Simulation summary

PBEsol ΔSCF on r2SCAN+rVV10 geometries predicts that a B atom (in B2H6; bonded to 3 H, and to O of the surface) of reacted B2H6 (rearranged) on hydroxylated wz-ZnO(0001) (5.6 μ-OH nm⁻²) (0.92 nm⁻² coverage) (remark: not checked against measurements; the slab has an unscreened polarization field; other products may be lower) has a B 1s core-level shift (CLS) from the line of B with bonds to 4 H and to B in gas-phase B₂H₆ of -3.32 eV.

PBEsol ΔSCF on r2SCAN+rVV10 geometries predicts that a B atom (in BClH3N2; bonded to N and Cl, and to N of the surface) of the adsorbed product of the step N-BCl2* + N2H4 → N-BCl(NHNH2)* + HCl (earlier: BCl3 binds at N-H and loses Cl as HCl) on β-Si₃N₄(0001) termination carrying 6.0 NH₂ + 6.0 NH per nm² (0.67 nm⁻² coverage) (remark: not checked against measurements; the product may have lower forms) has a boron 1s core-electron binding energy shift (ΔCEBE) from B bonded to 3 Cl in gaseous BCl₃ of -4.79 eV.